Calculated properties

DFT (PBEsol) run on wurtzite AlN alloyed with In at 25% of the cation sites, zero pressure, one Al36In12N48 SQS finished: basal-plane static dielectric constant at fixed strain = 9.32, clamped static relative permittivity along the c axis = 10.82
B2GP-PLYP-D3(BJ)//ωB97X-D3(BJ) run on gas-phase dissociation tBuCOOH → tBu + HOCO, parent molecule: pivalic acid (remark: not checked against measurements) finished: bond dissociation energy at 0 K = 3.76 eV
r2SCAN meta-GGA run on Aurivillius-phase SrBi2Ta2O9 (Cmc21), Cd on Bi's site (remark: this charge state isn't settled) finished: net atomic charge of Cd from Bader analysis, defect charge state +1 = 1.38 e, net atomic charge of Cd from Bader analysis, defect charge state -1 = 1.37 e
ωB97M-V//r2SCAN+rVV10 run on amorphous HfO2 with an unpassivated surface, ligand transfer O* + TiF4 → O-TiF3* + F*, which hands F to a top Hf atom (originally bonded to 5 O), 1.19 nm² surface cell (remark: not checked against measurements; a higher saddle may lie on the way; one patch of a glass that a learned potential made) finished: saddle-point energy relative to the separated reactants = -2.30 eV, energy barrier for the back reaction = 0.02 eV
transition-state theory on optB88-vdW//r2SCAN+rVV10 run on amorphous Al2O3 with 7.2 OH per 100 Å² of surface, reaction CoCp(CO)2 → Co(CO)2* + C5H5* (CoCp(CO)2 = dicarbonyl(cyclopentadienyl)cobalt), 10 Pa gas pressure, 1.11 nm² cell (remark: r2SCAN+rVV10 missed its lab check on sticking probabilities; a higher saddle may lie on the way; includes a surface proton's move; one patch of a glass that a learned potential made; other bonds change too; the product can fall back, so it assumes a further step that takes 1 s; the product is barely a minimum; the saddle covers only part of the step; the slab has a lower form; with estimated vibrations) finished: log10 of the net rate per site in s⁻¹ at 150 °C, ignoring competing reactions = -28.4, log10 of the net rate per site in s⁻¹ at 250 °C, ignoring competing reactions = -25.7, log10 of the net rate per site in s⁻¹ at 350 °C, ignoring competing reactions = -23.8, log10 of the net rate per site in s⁻¹ at 450 °C, ignoring competing reactions = -22.5
transition-state theory on ωB97M-V//r2SCAN+rVV10 with a CCSD(T) cluster correction run on chlorine-terminated Ge(001)-2×1 surface, reaction P(SiH3)3(g) + Cl* → P(SiH3)2* + SiH3Cl(g) (exchange with a surface group; the two bonds swap partners) at a surface Ge atom, 2.56 nm² surface cell (remark: not checked against measurements) finished: log10 of the reaction rate per free site in s⁻¹ from the gas at 1 Torr and 300 °C = -3.2, log10 of the reaction rate per free site in s⁻¹ from the gas at 1 Torr and 400 °C = -2.9, log10 of the reaction rate per free site in s⁻¹ from the gas at 1 Torr and 500 °C = -2.7, log10 of the rate coefficient in s⁻¹ for crossing the barrier out of the adsorbed state at 300 °C = 5.6, log10 of the rate coefficient in s⁻¹ for crossing the barrier out of the adsorbed state at 400 °C = 6.4, log10 of the rate coefficient in s⁻¹ for crossing the barrier out of the adsorbed state at 500 °C = 7.0
r2SCAN on HSE06 geometries run on zinc-blende GaAs (F-43m), vacancy of Ga next to interstitial H, charge 0, spin 1, about Cs symmetry, nucleus: As with 3 Ga at 2.44 to 2.46 Å, with the most spin, mean of 2 alike (remark: the ground state is unsure) finished: eQV_zz/h at the ⁷⁵As nucleus = 48.1 MHz, integrated spin magnetization in the atom's Voronoi volume = 0.381 electrons
G0W0@r2SCAN + r2SCAN relaxation energies run on orthorhombic HZO (Cmmm), As replacing O, occupying the 4g lattice site, which has 1 hafnium and 2 zirconium nearest neighbours at 2.10 Å on average (remark: an unsure finite-size correction; the host's gap may be too narrow; not converged with the cell's size; not checked against measurements) finished: charge-state transition level (3+/5+) referenced to the VBM = 2.75 eV
r2SCAN meta-GGA run on scandium-doped GaN, hexagonal BN-like polymorph with planarity enforced, 16.7% cation-site doping, +2% biaxial strain relative to the wurtzite phase's (0001) plane, one Ga40Sc8N48 SQS cell (remark: not checked against measurements) finished: a-axis lattice constant = 3.307 Å, unit-cell edge c = 4.807 Å
binary-encounter-Bethe (BEB) theory on Hartree-Fock orbitals with an ωB97M-V threshold run on gaseous SeMe(SH), name: methyl(sulfanyl)selenium (remark: not checked against measurements) finished: electron-impact TICS at 10 eV = 0.284 Å², electron-impact TICS at 12 eV = 1.10 Å², electron-impact TICS at 15 eV = 2.64 Å², electron-impact TICS at 20 eV = 5.30 Å², electron-impact TICS at 30 eV = 8.67 Å², electron-impact TICS at 50 eV = 11.0 Å²
rev-vdW-DF2 run on GaCl3 adsorbed on the clean Ru(0001) surface, coverage 0.99 per nm², reacted: split into GaCl (on Ru) and 2 × Cl (on Ru), 2 Ga-Cl bonds opened (remark: the same calculation in r2SCAN+rVV10 missed its lab check; counts from the monomer, though the vapour can be largely dimers; other products may be lower) finished: reactive adsorption energy relative to the gas-phase molecule (negative = exothermic) = -4.18 eV
scalar-relativistic MP2 run on isolated C⁰–Pb⁰ atom pair, lowest-energy state found, with respect to the isolated atoms (remark: not checked against measurements) finished: energy relative to the separated atoms at R = 0.7 Å = 264.8 eV
rev-vdW-DF2 run on an adatom of S on free-standing monolayer 2H-MoSe2 finished: favoured charge state q for EF in the middle of the gap = 0.00 e
HSE06 on r2SCAN geometries run on InGaZnO4 in the amorphous phase, O atom (bonded to 1 In, 1 Ga and 1 Zn; 2.77 Å from the defect) at an O vacancy holding one H (charge -1; as H on metal; the missing O was bonded to 3 In and 1 Zn; nearest metals Zn at 1.6 Å, In at 1.9 Å, In at 2.4 Å, In at 2.4 Å and Ga at 3.5 Å) (remark: such values missed their lab check; a learned potential made the glass; metals trap two of the electrons, and in HSE06 such forms are almost never as stable as charge +1) finished: ¹⁷O NMR quadrupolar coupling parameter C_Q = 5.42 MHz
RPBE on r2SCAN+rVV10 geometries run on wurtzite-type AlN(0001) layer contacted on both sides by grounded NbN(110) electrodes, 8 cation layers thick, rock-salt NbN strained to match the film, abrupt interfaces, single domain (remark: not checked against measurements) finished: E⊥ in the film (normal to the film plane, negative if opposing P) = -3.8 MV/cm
TASK on r2SCAN+rVV10 geometries run on parallel-plate capacitor of wurtzite-type AlN(0001) with both Pt(111) plates grounded, film thickness 12 cation planes, face-centered cubic platinum strained in-plane to match the film, atomically sharp interfaces, single-domain state (remark: not checked against measurements; an electrode reconstructed) finished: E⊥ in the film (normal to the film plane, negative if opposing P) = -0.2 MV/cm
PBEsol ΔSCF on HSE06 geometries run on 4H-SiC with SiO2 films on its polar faces (model 4), Si atom (bonded to 4 C at 1.88 to 1.89 Å; 6.4 Å into the 4H-SiC from the interface at the C face (000-1) of 4H-SiC) in a stack (remark: atoms' shifts narrowly missed their lab check; one small model of the interface; the frozen core made Si's shifts 12% too large in test molecules) finished: core-level shift (CLS) of Si 2p from its mean binding energy at interior sites of the 4H-SiC = 0.01 eV, initial-state Si 2p binding-energy shift, referenced to the average in the 4H-SiC interior = 0.01 eV, final-state contribution to the Si 2p core-level shift relative to the mean line inside the 4H-SiC = 0.00 eV
HSE06 on r2SCAN geometries run on amorphous In-Ga-Zn oxide (In:Ga:Zn = 2:3:1), Ga atom (bonded to 5 O at 1.80 to 2.16 Å), defect-free, quenched sample 1 (remark: such values missed their lab check; a learned potential made the glass) finished: ⁷¹Ga NMR quadrupolar coupling parameter C_Q = -12.6 MHz
RPBE + transition-state theory with a kT/h prefactor run on missing O atom near the interface of amorphous HfO2 with amorphous InGaZnO4, 2.6 Å into the amorphous InGaZnO4 from interface 2, total charge 0, reaction: the O vacancy + H2 → 2 H on its cations (remark: one path at one site in one model; not checked against measurements) finished: log₁₀ of the forward reaction rate (s⁻¹) including zero-point energy at 125 °C = 7.1, log₁₀ of the forward reaction rate (s⁻¹) including zero-point energy at 400 °C = 9.7, base-10 logarithm of the reverse rate constant (s⁻¹) including zero-point energy at 125 °C = 4.2, base-10 logarithm of the reverse rate constant (s⁻¹) including zero-point energy at 400 °C = 8.0
LAK on r2SCAN geometries run on a-InGaO (In:Ga = 1:1), O atom (bonded to 1 In and 2 Ga; 3.72 Å from the defect) at interstitial H (charge -1; as H on metal; nearest metals Ga at 1.7 Å, In at 2.0 Å, Ga at 3.3 Å, In at 3.3 Å and In at 3.4 Å) (remark: such values missed their lab check; a learned potential made the glass; usually not the lowest form at this charge) finished: ¹⁷O NMR quadrupolar coupling parameter C_Q = 4.65 MHz
r2SCAN+rVV10 run on amorphous TiO2 with 4.1 OH per nm², reaction O-H* + SiMe3(NMe2) → O-SiMe3* + HNMe2 (SiMe3(NMe2) = (dimethylamino)trimethylsilane), 1.46 nm² cell (remark: this method missed its lab check on barriers; one patch of a glass that a learned potential made) finished: ΔE‡ (from the adsorbed state) = 0.41 eV, ΔE‡ relative to the separated reactants = -0.81 eV
r2SCAN+rVV10//rev-vdW-DF2 run on reaction Mo(C6H6)2(g) + Si2Cl6(g) + 3 H2(g) → MoSi2(s) + 2 C6H6(g) + 6 HCl(g) (remark: this method missed its lab check, putting depositions too far uphill) finished: electronic energy of reaction = 1.60 eV, reaction free energy ΔG(T = 200 °C, pi = 1 bar for each gas) = -0.58 eV, reaction free energy ΔG(T = 300 °C, pi = 1 bar for each gas) = -1.03 eV, reaction free energy ΔG(T = 400 °C, pi = 1 bar for each gas) = -1.48 eV
r2SCAN meta-GGA run on NbAs (I41md), free-standing 2.36 nm thick (001) film, 16 atomic layers, unlike faces with the top one Nb-terminated (remark: not checked against measurements; magnetic here, unlike the bulk, perhaps spuriously) finished: E − E_bulk per atom at 0 K = 0.185 eV atom⁻¹, (E − E_bulk)/A at 0 K (A the nominal surface area) = 1.97 J/m2
DFT-LDA run on perovskite-type SrTiO3 in which zirconium replaces 1 of the titanium atoms in 4 formula units, (001) epi film, biaxial strain +2%, SG P1, pc axes a ≤ b, single domain, 0 K, const. strain (remark: the same calculation in r2SCAN+rVV10 missed its lab check; for one orientation of the dopants; the cell is polar, so this may be a frozen ferroelectric's response; omits the quantum motion that keeps real SrTiO3 non-polar) finished: lowest principal static k-value = 52.8, middle eigenvalue of the static dielectric tensor = 64.1, largest principal zero-frequency dielectric constant = 85.8